Formula, Symmetry, Case, Functional, Remark, Result
Zr2Co3Si5, C2/c, "Co_Si⁰ (site 2 of 3), simulation box of 40 atoms", r²SCAN, -, electronic density of states near the Fermi level (within about 0.4 eV) 0.376 states/eV per atom; spin polarization around the Fermi energy -4.88 %; total spin moment per cell 3.764 μB; largest local spin magnetic moment μ_spin 1.520 μB
Ta3Ga2N, P4132, -, r²SCAN+rVV10, -, electronic density of states near the Fermi level (within about 0.4 eV) 0.375 states/eV per atom
Ti5In3, P63/mcm, "Pb_In, sublattice concentration 1/12", r²SCAN, -, electronic density of states near the Fermi level (within about 0.4 eV) 1.032 states/eV per atom
Ti4ZnN2, Cmcm, "neutral Zn-on-Ti antisite (14-fold site), 42-atom cell", GGA-PBEsol, -, electronic density of states near the Fermi level (within about 0.4 eV) 0.480 states/eV per atom
La2RuNi3Si4, P-4m2, "Pd_Ru, sublattice concentration 1/4", r²SCAN, -, electronic density of states near the Fermi level (within about 0.4 eV) 0.491 states/eV per atom
MAX-phase Ta2GaC, -, "Pb_Ga, sublattice concentration 1/8", GGA-PBEsol, -, electronic density of states near the Fermi level (within about 0.4 eV) 0.374 states/eV per atom
NiAs-type SnCu, -, "Ga_Sn, sublattice concentration 1/16", SG4, -, electronic density of states near the Fermi level (within about 0.4 eV) 0.290 states/eV per atom
Ni5Ag3, Cmmm, -, AM05+SOC, -, electronic density of states near the Fermi level (within about 0.4 eV) 1.507 states/eV per atom; largest local spin magnetic moment μ_spin 0.467 μB; largest absolute orbital contribution to an atom's magnetic moment 0.053 μB
AgCuAl6, Fm-3m, "Pt_Cu, sublattice concentration 1/4", GGA-PBEsol, doubtful, electronic density of states near the Fermi level (within about 0.4 eV) 0.379 states/eV per atom
Ni5GaSe8, I-4m2, "V_Ni⁰ (6-fold site), simulation box of 28 atoms", r²SCAN, -, electronic density of states near the Fermi level (within about 0.4 eV) 0.622 states/eV per atom
TiCoSi, P31m, "Y substituting for Ti, 1 in 9", r²SCAN, -, electronic density of states near the Fermi level (within about 0.4 eV) 0.630 states/eV per atom
Bi3Te4, -, 2D form, MS1, doubtful, electronic density of states near the Fermi level (within about 0.4 eV) 0.411 states/eV per atom
Cu2ZnSnSe2Te2, Fmm2, -, MS-PBEl, -, electronic density of states near the Fermi level (within about 0.4 eV) 0.153 states/eV per atom
HfZr2Se3Te3, P3m1, "V_Zr⁰ (next to 3 Se and 3 Te), simulation box of 36 atoms", MS1, -, electronic density of states near the Fermi level (within about 0.4 eV) 0.233 states/eV per atom
Ti2Rh, I4/mmm, -, r²SCAN, -, electronic density of states near the Fermi level (within about 0.4 eV) 0.566 states/eV per atom
YAg6Al4, P-6m2, "V_Al⁰ (10-fold site), simulation box of 33 atoms", HSE, -, electronic density of states near the Fermi level (within about 0.4 eV) 0.347 states/eV per atom
NbPt2, Immm, "Ni_Pt, sublattice concentration 1/18", r²SCAN, -, electronic density of states near the Fermi level (within about 0.4 eV) 0.546 states/eV per atom
La2Rh3CuGa4, P-4m2, "Pt_Rh (4-fold site), 8.33% Pt substitution", r²SCAN, -, electronic density of states near the Fermi level (within about 0.4 eV) 0.661 states/eV per atom
ordered Zr2Ga0.5Al0.5, P4/mcc, "Zr_Al⁰, simulation box of 24 atoms", GGA-PBEsol, -, electronic density of states near the Fermi level (within about 0.4 eV) 1.001 states/eV per atom
ZrCuGa, Pnma, "Fe_Cu, sublattice concentration 1/8", r²SCAN, -, electronic density of states near the Fermi level (within about 0.4 eV) 0.602 states/eV per atom
SrNi2Ge, P63/mmc, -, r²SCAN, -, electronic density of states near the Fermi level (within about 0.4 eV) 0.575 states/eV per atom
AgSb3, R-3m, -, MGGAC, -, electronic density of states near the Fermi level (within about 0.4 eV) 0.479 states/eV per atom
D022 TiAl3, -, -, r²SCAN+SOC, -, electronic density of states near the Fermi level (within about 0.4 eV) 0.423 states/eV per atom
K3Ta2PbO9, P-3m1, -, AM05, -, electronic density of states near the Fermi level (within about 0.4 eV) 0.448 states/eV per atom
Au, Fm-3m, "Hf substituting for Au, 1 in 27", HSEsol, -, electronic density of states near the Fermi level (within about 0.4 eV) 0.290 states/eV per atom
CaMgPt2Al2, P-3m1, "Zn_Al, sublattice concentration 1/12", r²SCAN, doubtful, electronic density of states near the Fermi level (within about 0.4 eV) 0.367 states/eV per atom
Sc2CoAl8, P4/mmm, "Nb substituting for Sc, 1 in 8", N12, -, electronic density of states near the Fermi level (within about 0.4 eV) 0.352 states/eV per atom
RhCo2Al4, R-3m, "Al_i⁰, simulation box of 28 atoms", r²SCAN+rVV10, -, electronic density of states near the Fermi level (within about 0.4 eV) 0.363 states/eV per atom
Fe3Co2Pt7Ni2, P4/mmm, -, vdW-DF-cx, -, electronic density of states near the Fermi level (within about 0.4 eV) 1.120 states/eV per atom; spin polarization around the Fermi energy -31.97 %; largest local spin magnetic moment μ_spin 2.874 μB
Ta5Nb2MoC8, Pm, -, GGA-PBEsol, -, electronic density of states near the Fermi level (within about 0.4 eV) 0.693 states/eV per atom; maximum phonon frequency at Γ (simulation cell) 707.0 cm^-1; alloy formation enthalpy from the Fmm2 parent compounds Ta3NbC4 and NbMo3C4 2.423 meV/atom
Zr2Ta2WC5, C2/m, "V_Zr⁰, simulation box of 30 atoms", HSE12s, -, electronic density of states near the Fermi level (within about 0.4 eV) 0.240 states/eV per atom
MnFeSi2, P4/mmm, "Zn_Fe, sublattice concentration 1/8", HSE12s, -, electronic density of states near the Fermi level (within about 0.4 eV) 0.180 states/eV per atom